Calculated properties

Sr3Pd3Sb in Cmcm, #63 by DFT (r2SCAN) => mean Bader charge (Sr) 1.33 e, mean Bader charge (Pd) -1.09 e, mean Bader charge (Sb) -0.71 e
Cu3TiS4 in P-43m, #215 by DFT (r2SCAN) => mean Bader charge (Cu) 0.62 e, mean Bader charge (Ti) 1.77 e, mean Bader charge (S) -0.91 e
SrCuMg30O32 in P4/mmm, #123 by r2SCAN+U => mean Bader charge (Sr) 1.46 e, mean Bader charge (Cu) 1.17 e, mean Bader charge (Mg) 1.74 e, mean Bader charge (O) -1.72 e
Ni12Pt2Ge7 in P-6, #174 by DFT (r2SCAN) => mean Bader charge (Ni) -0.03 e, mean Bader charge (Pt) -0.51 e, mean Bader charge (Ge) 0.20 e
Er2Sn2O7 in Fd-3m by DFT (r2SCAN) => mean Bader charge (Er) 2.25 e, mean Bader charge (Sn) 2.58 e, mean Bader charge (O) -1.38 e
SrAuAl in P63/mmc, #194 by DFT (r2SCAN) => mean Bader charge (Sr) 1.40 e, mean Bader charge (Au) -2.36 e, mean Bader charge (Al) 0.96 e
LaPt4Ge12 in Im-3, #204 by DFT (r2SCAN) => mean Bader charge (La) 1.64 e, mean Bader charge (Pt) -1.00 e, mean Bader charge (Ge) 0.20 e
Sr4ScTi3O12 in Im-3m by DFT (r2SCAN) => mean Bader charge (Sr) 1.64 e, mean Bader charge (Sc) 2.07 e, mean Bader charge (Ti) 2.34 e, mean Bader charge (O) -1.30 e
Rb2NaAgCl5 in Cmc21, #36 by r2SCAN+rVV10 => mean Bader charge (Rb) 0.86 e, mean Bader charge (Na) 0.88 e, mean Bader charge (Ag) 0.81 e, mean Bader charge (Cl) -0.68 e
Mg3Rh2Cu in Cmmm, #65 by DFT (r2SCAN) => mean Bader charge (Mg) 1.57 e, mean Bader charge (Rh) -1.87 e, mean Bader charge (Cu) -0.97 e
K2MgMnCl6 in R-3m, #166 by r2SCAN+U+rVV10 => mean Bader charge (K) 0.90 e, mean Bader charge (Mg) 1.74 e, mean Bader charge (Mn) 1.45 e, mean Bader charge (Cl) -0.83 e
YNb2Ga4 in I4/mmm, #139 by DFT (r2SCAN) => mean Bader charge (Y) 1.61 e, mean Bader charge (Nb) 0.58 e, mean Bader charge (Ga) -0.69 e